HSE06 hybrid DFT run on monoclinic wolframite scandium orthoniobate, substitutional Zr impurity at the Sc site (remark: further charges may be stable) finished: transition level above valence band (+1/0) = 4.45 eV, transition level below conduction band (+1/0) = 0.76 eV
r2SCAN meta-GGA run on cubic boron nitride, substitutional Mg impurity at the B site complexed with a vacant N site finished: transition level above valence band (+2/+1) = 0.02 eV, transition level above valence band (+1/0) = 0.55 eV, transition level above valence band (0/-1) = 3.95 eV, transition level above valence band (-1/-2) = 5.09 eV